Q: What does rigid-ion Morse (force field) give for BaZn2MgSi2O8 (P-3)?
A: The Voigt–Reuss–Hill shear modulus is 50.70 GPa, the VRH Young's modulus is 132.5 GPa, the C11 is 222.3 GPa, the C12 is 109.2 GPa, the C13 is 53.64 GPa and the C33 is 172.6 GPa.

Q: What does DFT (r2SCAN) give for HfGeO4 (P21212)?
A: The harmonic mean of the directional hole effective masses is 1.544 mₑ.

Q: What does DFT (r2SCAN) give for MgO (Fm-3m) (+2.4% biaxial strain in the (110) plane)?
A: The total energy per atom referenced to zero strain is 12.40 meV atom⁻¹ and the avg. in-plane stress (+ = tension) is 9.075 GPa.

Q: What does hybrid DFT (HSE06) give for ST12 germanium?
A: The computed bandgap energy is 0.94 eV.

Q: What does DFT (PBEsol) give for rhombohedral silver aluminum telluride (AgAlTe2) (R-3m, rhombohedral) (lattice parameters set to InAlTe2 values)?
A: The average nearest-neighbor distance is 2.965 angstrom and the average distance from the Ag site to its 6 nearest neighbors is 3.137 angstrom.

Q: What does DFT (PBEsol) give for tetragonal Ta2V2WFe (P4mm, tetragonal)?
A: The lowest optical-branch frequency at the BZ center (negative for an imaginary mode) is 69.06 cm^-1.

Experimentally, HfSiO4 (hafnon (zircon structure), I41/amd) has a formation enthalpy of -2050.6 kJ/mol (298 K, drop solution calorimetry).
Task: estimate the DFT (r2SCAN) result for HfSiO4 (F-43m).
Answer: E_form -3.31 eV/atom

Task: estimate the DFT (r2SCAN) result for TiAuZnIn (F-43m).
Answer: E_form -0.15 eV/atom

Q: What does hybrid DFT (HSE06) give for cubic CdPb3Se4 (Pm-3m, cubic)?
A: The computed bandgap energy is 0.00 eV.

Experiment gives GeS2 (phase not stated) a density of 3.01 g/cm³.
Task: estimate the DFT (r2SCAN) result for orthorhombic germanium disulfide (GeS2) (Pna21, orthorhombic).
Answer: ρ_calc 3.158 g/cm3, average nearest-neighbor distance 2.220 angstrom, unit-cell parameter a 6.062 angstrom, b-axis length 7.956 angstrom, unit cell dimension c 5.965 angstrom and average distance from the Ge site to its 4 nearest neighbors 2.229 angstrom

Task: estimate the r2SCANh result for rhombohedral CsScSTe (R3m, rhombohedral).
Answer: computed minimum direct band gap 2.243 eV

Q: What does DFT (r2SCAN) give for tetragonal CuCd2AlS4 (I-4, tetragonal) (lattice parameters set to CuHg2AlS4 values)?
A: The lowest optical-branch frequency at the BZ center (negative for an imaginary mode) is 63.63 cm^-1.